Simulation summary

Q: What does r²SCAN+D3(BJ) give for H4SnP2F2 (C2/m) (-1% biaxial strain in the (001) plane)?
A: The longest H bond length in the first coordination shell is 1.412 Å and the ε<sub>⊥</sub> (normal to the (001) plane) is 1.193 %.

Task: estimate the HSE06 result for LiHSe (Cc) (-0.8% axial strain in the [001] direction).
Answer: longest H bond length in the first coordination shell 1.467 Å and mean transverse strain ε<sub>trans</sub> 0.197 %

Task: estimate the HSE06 result for CaK<sub>2</sub>H<sub>3</sub>F (Immm).
Answer: longest H bond length in the first coordination shell 2.294 Å

Task: estimate the HSE06+D3 result for SiHF<sub>3</sub> (Cmc2<sub>1</sub>) (at 1.5 GPa).
Answer: longest H bond length in the first coordination shell 1.447 Å and relative volume change -16.70 %

Q: What does r²SCAN+D3(BJ) give for AgHSe (Aem2) (+3% biaxial strain in the (100) plane)?
A: The longest H bond length in the first coordination shell is 1.471 Å and the ε<sub>⊥</sub> (normal to the (100) plane) is -2.960 %.